Simulation summary

MEAM (force field) predicts that Mn₆FeCo₅ (Immm, No. 71) has an average volume per atom of 11.5 Å^3/atom.

DFT (r2SCAN) gives a neutral Xe interstitial (Xeᵢ) in LaCu₂F₈ (I422, No. 97) (33 atoms per supercell) (remark: doubtful: the cell isn't fully relaxed) a density of electronic states g(E) within roughly 0.4 eV on either side of the Fermi level of 0.359 states/eV per atom, a spin polarisation near the Fermi level of -25.77 %, a cell spin magnetic moment of 7.403 μB and a maximum atom-resolved spin moment of 1.147 μB.

hybrid DFT (HSE06) gives the (110) ordered Cd₀.₅Hg₀.₅S surface (I4̄2d, No. 122) (thickness t = 8.3 Å) a calculated band gap of 2.03 eV.

hybrid DFT (HSE06) gives BaMgPt2Al (I-4m2) a density of electronic states g(E) within roughly 0.2 eV on either side of the Fermi level of 0.385 states/eV per atom.

DFT (r2SCAN) predicts that a substitutional In impurity at the Pb site (In_Pb) (site 2 of 2) in LiTlPb₂O₆ (R3, No. 146) (on 1 of 8 sublattice sites) has a cell length a of 5.578 angstrom, a lattice constant c of 14.62 angstrom, a ⟨d_NN⟩ (dopant site, 6-fold coordination) of 2.190 angstrom and an atomic volume change ΔΩ/Ω_0 of -0.477 %.

PET-MAD-S 1.6 (machine-learned potential) predicts that a neutral Se-on-Pt antisite (Se_Pt) (site 2 of 2) in Zr₂Pt₃Se₁₀ (P3̄m1, No. 164) (45-atom host supercell, chemical potentials taken from the elemental phases) (remark: doubtful: it includes the strain energy of another functional's geometry) has a ΔE_f of 2.19 eV.

DFT (PBEsol) gives TaTi3Ru2Rh2Co4Al4 (Fmm2) an average volume per atom of 13.1 Å^3/atom.

DFT (r2SCAN) predicts that a substitutional Fe impurity at the Ni site (Fe_Ni) in MgCeNi₄ (F4̄3m, No. 216) (on 1 of 32 sublattice sites) (remark: doubtful: the moment doesn't fit the electron count, so bands are partly filled on this k-mesh) has a cell spin magnetic moment of 3.334 μB and a maximum atom-resolved spin moment of 2.805 μB.

DFT (r2SCAN) gives In₂AlPAs₂ (Pm, No. 6) a cell length a of 7.211 angstrom, a lattice parameter b of 4.166 angstrom, a lattice constant c of 10.23 angstrom, a ρ_calc of 4.729 g/cm³, an average nearest-neighbor distance ⟨d_NN⟩ of 2.502 angstrom and a conventional unit-cell parameter β of 90.04 °.

SG4 gives the (010) La₂PtGa surface (P2₁/m, No. 11) (thickness t = 13.0 Å) (remark: doubtful: it includes the strain energy of another functional's geometry) a surface energy γ of 1.04 J/m².

DFT-LDA gives a substitutional Ir impurity at the Pt site (Ir_Pt) in fluorite-type PtSn₂ (on 1 of 8 sublattice sites) (remark: doubtful) a density of electronic states g(E) within roughly 0.4 eV on either side of the Fermi level of 0.337 states/eV per atom.

hybrid DFT (HSE06) predicts that SrZn₂Ge₂ (P4/nmm, No. 129) has a density of electronic states g(E) within roughly 0.2 eV on either side of the Fermi level of 0.185 states/eV per atom.

DFT (r2SCAN) gives a substitutional Rb impurity at the Ba site (Rb_Ba) in rhombohedral barium metatitanate (R3m, No. 160) (on 1 of 9 sublattice sites) a cell length a of 5.681 angstrom, a lattice constant c of 6.991 angstrom, a ⟨d_NN⟩ (dopant site, 12-fold coordination) of 2.886 angstrom and an atomic volume change ΔΩ/Ω_0 of 0.005 %.

hybrid DFT (HSE06) predicts that the (112̄0) Pb₄SnS₅ surface (R3̄m, No. 166) (thickness t = 4.2 Å) (remark: doubtful: it includes the strain energy of another functional's geometry) has a surface energy γ of 0.11 J/m².

hybrid DFT (HSE06) predicts that the (100) surface of AuAg2 (Immm) (7.1 Å film) has a calculated band gap of 0.00 eV.

r2SCAN+rVV10 gives a neutral Ni vacancy in MnNi2Zn (P4/mmm) (32-atom cell) a density of electronic states g(E) within roughly 0.4 eV on either side of the Fermi level of 0.360 states/eV per atom, a spin polarisation near the Fermi level of -12.13 %, a cell spin magnetic moment of 39.17 μB and a maximum atom-resolved spin moment of 3.877 μB.

DFT (r2SCAN) gives the (001) NaVF₄ surface (P2₁/c, No. 14) (thickness t = 3.7 Å) a surface energy γ of 0.45 J/m².

r2SCAN+SOC predicts that a neutral Rb-on-Cs antisite (Rb_Cs) (site 2 of 2) in Cs₂RbInI₄ (P2/m, No. 10) (32-atom host supercell, chemical potentials taken from the elemental phases) (remark: doubtful: it includes the strain energy of another functional's geometry) has a ΔE_f of 0.09 eV.

DFT (r2SCAN) predicts that the (10-11) surface of BaSi2 (P6/mmm) (14.5 Å film) has a density of electronic states g(E) within roughly 0.2 eV on either side of the Fermi level of 0.375 states/eV per atom.

HISS predicts that the (11-20) surface of CdInAsS (R3m) (10.6 Å film) has a calculated min. direct gap of 2.055 eV.

r2SCAN+rVV10 predicts that a substitutional vanadium impurity at the Hf site in hafnium tritelluride (P2₁/m, No. 11) (on 1 of 8 sublattice sites) (remark: doubtful) has a cell spin magnetic moment of 0.877 μB.

DFT (PBEsol) predicts that a neutral vacancy on the Sr sublattice (V_Sr) (site 1 of 3) in Sr₃TiRuO₇ (I4mm, No. 107) (48 atoms per supercell) (remark: doubtful) has a density of electronic states g(E) within roughly 0.4 eV on either side of the Fermi level of 0.288 states/eV per atom and a maximum atom-resolved spin moment of 0.923 μB.

r2SCAN+D3(BJ) gives PdPt₅AlIn (Immm, No. 71) an E_form of -0.56 eV per atom.

DFT (r2SCAN) predicts that PtAgCu₂Al₆ (Cm, No. 8) has a density of electronic states g(E) within roughly 0.4 eV on either side of the Fermi level of 0.248 states/eV per atom.

DFT (PBEsol) predicts that the (110) Ru₄PdSi₅ surface (P4/mmm, No. 123) (thickness t = 8.3 Å) has a density of electronic states g(E) within roughly 0.2 eV on either side of the Fermi level of 0.420 states/eV per atom.

DFT (PBEsol) predicts that a substitutional Ru impurity at the Ge site (Ru_Ge) in α-PbO2-type germanium(IV) oxide (on 1 of 8 sublattice sites) has a cell spin magnetic moment of 2 μB and a maximum atom-resolved spin moment of 1.128 μB.

BEEF-vdW gives the (110) ZrTi₂Fe₃ surface (P4/mmm, No. 123) (thickness t = 4.2 Å) (remark: doubtful: it includes the strain energy of another functional's geometry) a surface energy γ of 2.15 J/m².

SOGGA11 gives HfTi₅AlC₃ (R3m, No. 160) a density of electronic states g(E) within roughly 0.4 eV on either side of the Fermi level of 0.522 states/eV per atom.

PET-OMAD-S (machine-learned potential) gives the (110) WTiO₄ surface (I4₁md, No. 109) (thickness t = 11.9 Å) a surface energy γ of 1.08 J/m².

MS1 predicts that neutral interstitial B (Bᵢ) in chromium diboride (P6₃/mmc, No. 194) (48 atoms per supercell) has a density of electronic states g(E) within roughly 0.4 eV on either side of the Fermi level of 0.285 states/eV per atom.

DFT (PBEsol) predicts that a substitutional Pd impurity at the Ni site (Pd_Ni) in SrNiCu₂Ga₄ (R3̄m, No. 166) (on 1 of 4 sublattice sites) has a density of electronic states g(E) within roughly 0.4 eV on either side of the Fermi level of 0.360 states/eV per atom.

DFT (PBEsol) predicts that a substitutional Pt impurity at the Au site (Pt_Au) in Zr₂AuAg (I4/mmm, No. 139) (on 1 of 8 sublattice sites) has a substitutional energy of -0.68 eV.